DFT results

1. wurtzite GaN in P63mc, N on Ga's site, charge +1, spin 1/2, about C3v symmetry, nucleus: N with 3 Ga at 1.87 Å, 2.5 Å from the atom with the most spin: DD-PBE0 on HSE06 geometries ¹⁴N Fermi contact hyperfine constant 30.2 MHz, ¹⁴N anisotropic hyperfine constant b (A∥ = a + 2b) 10.4 MHz, ¹⁴N quadrupole coupling constant e²qQ/h -0.65 MHz, integrated spin magnetization in the atom's Voronoi volume 0.210 electrons
2. wurtzite AlN in P6_3mc, As at the Al position (As_Al), charge +1, spin 1/2, about Cs symmetry, nucleus: N with 1 As at 1.92 Å and 3 Al at 1.93 to 1.95 Å, 3.19 Å from the atom with the most spin: r2SCAN on HSE06 geometries (remark: this charge is never the stable one; in a test radical the isotropic part was over 25% off the all-electron value) ¹⁴N Fermi contact hyperfine constant 33.3 MHz, ¹⁴N anisotropic hyperfine constant b (A∥ = a + 2b) 4.12 MHz
3. beta-Si3N4 in P6_3/m, Mn at the Si position (Mn_Si), charge +1, spin 1, about Cs symmetry, nucleus: N with 1 Mn at 1.74 Å and 2 Si at 1.78 Å, 1.74 Å from the atom with the most spin: DD-PBE0 on HSE06 geometries ¹⁴N Fermi contact hyperfine constant -6.56 MHz, ¹⁴N anisotropic hyperfine constant b (A∥ = a + 2b) 1.79 MHz, ¹⁴N quadrupole coupling constant e²qQ/h 1.05 MHz, integrated spin magnetization in the atom's Voronoi volume -0.120 electrons
4. sinoite (Si2N2O), pair made of an O vacancy defect and a N-on-O antisite defect (Vac_O–N_O), charge +2, spin 1/2, about Cs symmetry, nucleus: N with 2 Si at 1.68 Å, part of the defect and with the most spin: DD-PBE0 on HSE06 geometries ¹⁴N Fermi contact hyperfine constant 28.0 MHz, ¹⁴N anisotropic hyperfine constant b (A∥ = a + 2b) 38.4 MHz, ¹⁴N quadrupole coupling constant e²qQ/h 5.60 MHz, integrated spin magnetization in the atom's Voronoi volume 0.838 electrons
5. h-BN in P6_3/mmc, B vacancy defect (Vac_B), at the measured lattice, charge -1, spin 1, about D3h symmetry, nucleus: N with 3 B at 1.44 to 1.47 Å, 2.45 Å from the atom with the most spin, mean of 6 alike: DD-PBE0 on HSE06 geometries ¹⁴N Fermi contact hyperfine constant 5.14 MHz, ¹⁴N anisotropic hyperfine constant b (A∥ = a + 2b) 0.87 MHz, ¹⁴N quadrupole coupling constant e²qQ/h -0.16 MHz, integrated spin magnetization in the atom's Voronoi volume 0.026 electrons